Calculated properties

With HSE06 (partly with r²SCAN force constants) + T-matrix and Boltzmann transport, we obtain for Zr on Mg's site in MgO (Fm-3m) (charge +2, no free-carrier scattering, 1e20 defects/cm³) (remark: the same calculation in r2SCAN missed its lab check on dopants that give free carriers) a lattice thermal conductivity at room temperature with defect scattering from the mass difference only of 45.4 W m⁻¹ K⁻¹.
With r²SCAN + T-matrix and Boltzmann transport, we obtain for H in an interstitial position (H_i) in wurtzite aluminum nitride (P63mc) (charge +1, no free-carrier scattering, 1e20 defects/cm³, averaged over directions) (remark: this method missed its lab check on dopants that give free carriers; the defect's scattering is probably a little low; rough, as an atom is too loosely held to be harmonic) a kL (T = 300 K, boundary scattering length 20 nm) of 27.8 W m⁻¹ K⁻¹, a kL (T = 300 K, boundary scattering length 100 nm) of 56.9 W m⁻¹ K⁻¹ and a kL (T = 300 K, boundary scattering length 1000 nm) of 89.9 W m⁻¹ K⁻¹.
Calculations on a substitutional Cr impurity (Cr_Ge) in diamond-cubic germanium (charge -1, 3 unpaired electrons, no free-carrier scattering, 1e20 defects/cm³) with PBEsol (partly with r²SCAN force constants) + T-matrix and Boltzmann transport (remark: the same calculation in r2SCAN missed its lab check on dopants that give free carriers; leaves out scattering by the defect's spin or reorientation; from a small supercell, whose images affect the defect strongly; the host's gap nearly or wholly closes in this functional) yield a kL (T = 300 K, boundary scattering length 20 nm) of 5.51 W m⁻¹ K⁻¹, a kL (T = 300 K, boundary scattering length 100 nm) of 9.42 W m⁻¹ K⁻¹ and a kL (T = 300 K, boundary scattering length 1000 nm) of 13.0 W m⁻¹ K⁻¹.
Calculations on a P atom occupying an O lattice site (P_O) in indium gallium zinc oxide (R3m) (ordered model, (3 Ga + 1 Zn)-coordinated O site, charge -1, no free-carrier scattering, 1e20 defects/cm³) with r²SCAN + T-matrix and Boltzmann transport (remark: this method missed its lab check on dopants that give free carriers; the defect's scattering is probably a little low; the real, disordered material conducts heat much less well) yield a κL (⊥ c, 300 K) of 18.2 W m⁻¹ K⁻¹ and a lattice thermal conductivity along the c axis at room temperature of 15.0 W m⁻¹ K⁻¹.
With HSE06 (partly with r²SCAN force constants) + T-matrix and Boltzmann transport, we obtain for a Ni atom occupying a Si lattice site (Ni_Si) in 3C-silicon carbide (F-43m) (charge +2, no free-carrier scattering) (remark: the same calculation in r2SCAN missed its lab check on dopants that give free carriers; the defect's scattering is probably a little low; may not be converged in the phonon mesh; from a small supercell, whose images affect the defect strongly) a κ_lat(300 K) at a defect concentration of 1×10¹⁷ cm⁻³ of 539 W m⁻¹ K⁻¹, a lattice thermal conductivity at room temperature for a defect concentration of 1 × 10¹⁸ cm⁻³ of 525 W m⁻¹ K⁻¹, a lattice thermal conductivity at room temperature for a defect concentration of 1 × 10¹⁹ cm⁻³ of 441 W m⁻¹ K⁻¹, a κ_latt(300 K) at a defect concentration of 1×10²⁰ cm⁻³ of 254 W m⁻¹ K⁻¹ and a lattice thermal conductivity at room temperature for a defect concentration of 1 × 10²¹ cm⁻³ of 108 W m⁻¹ K⁻¹.
Calculations on Al in an interstitial position (Al_i) in α-gallium nitride (charge +3, no free-carrier scattering, averaged over directions) with HSE06 (partly with r²SCAN force constants) + T-matrix and Boltzmann transport (remark: the same calculation in r2SCAN missed its lab check on dopants that give free carriers; the defect's scattering is probably a little low) yield a κ_lat(300 K) at a defect concentration of 1×10¹⁷ cm⁻³ of 237 W m⁻¹ K⁻¹, a lattice thermal conductivity at room temperature for a defect concentration of 1 × 10¹⁸ cm⁻³ of 228 W m⁻¹ K⁻¹, a lattice thermal conductivity at room temperature for a defect concentration of 1 × 10¹⁹ cm⁻³ of 173 W m⁻¹ K⁻¹ and a κ_latt(300 K) at a defect concentration of 1×10²⁰ cm⁻³ of 78.1 W m⁻¹ K⁻¹.
With PBEsol (partly with r²SCAN force constants) + T-matrix and Boltzmann transport, we obtain for a P atom occupying a B lattice site (P_B) in boron nitride (F-43m) (charge +1, 1 unpaired electron, no free-carrier scattering, 1e20 defects/cm³) (remark: the same calculation in r2SCAN missed its lab check on dopants that give free carriers; the defect's scattering is probably a little low; leaves out scattering by the defect's spin or reorientation) a kL (T = 300 K, boundary scattering length 20 nm) of 57.4 W m⁻¹ K⁻¹, a kL (T = 300 K, boundary scattering length 100 nm) of 142 W m⁻¹ K⁻¹ and a kL (T = 300 K, boundary scattering length 1000 nm) of 279 W m⁻¹ K⁻¹.
Calculations on H in an interstitial position (H_i) in α-aluminum oxide (charge -1, no free-carrier scattering, 1e20 defects/cm³, averaged over directions) with HSE06 (partly with r²SCAN force constants) + T-matrix and Boltzmann transport (remark: the same calculation in r2SCAN missed its lab check on dopants that give free carriers; the defect's scattering is probably a little low) yield a kL (T = 300 K, boundary scattering length 20 nm) of 11.2 W m⁻¹ K⁻¹, a kL (T = 300 K, boundary scattering length 100 nm) of 18.3 W m⁻¹ K⁻¹ and a kL (T = 300 K, boundary scattering length 1000 nm) of 27.0 W m⁻¹ K⁻¹.